DFT results

According to HSE, Ga$_2$Ba$_3$O$_6$ (space group I4/mmm) (at 10 GPa) has a calculated E$_{gap}$ of 2.73 eV.
According to r²SCAN, LiLu2RuO6 (space group C2/m) (on the lattice of LiLa2RuO6) has a max. atomic spin moment m$_s$ of 2.075 μB.
At the SCAN+rVV10 level, SrBaGeAs$_2$ (space group P2$_1$) shows a calculated E$_{gap}$ of 0.71 eV.
At the SCC-DFTB+LJ (tight binding) level, C$_{20}$H$_8$S$_2$ (space group P2$_1$/c) (at 3 GPa) shows an electron band mass of 6.19 m_0.
According to HSE, SnZn$_2$Te$_3$ (space group P$\bar{3}$m1) has an average DOS within approximately ±0.2 eV of the Fermi level of 0.129 states/eV per atom, a VRH shear modulus G of 26.88 GPa, an aggregate Young's modulus Y (VRH) of 69.19 GPa, an elastic constant C$_{11}$ of 88.92 GPa, an elastic constant C$_{12}$ of 38.14 GPa and an elastic constant C$_{13}$ of 35.95 GPa.
At the SCAN level, Pt$_3$V (space group Pmmn) (keeping the NbPt$_3$ lattice) shows an average DOS within approximately ±0.2 eV of the Fermi level of 0.892 states/eV per atom.
According to MACE-MPA-0 (machine-learned potential), chalcopyrite CuAlSe2 (space group I-42d) (+3% biaxial strain in the (100) plane, other dimensions held) has a strain energy per atom of 16.13 meV per atom and a mean biaxial stress (tension positive) of 3.612 GPa.
According to HSE, Ta (space group Pm-3n) has an average DOS within approximately ±0.2 eV of the Fermi level of 0.334 states/eV per atom.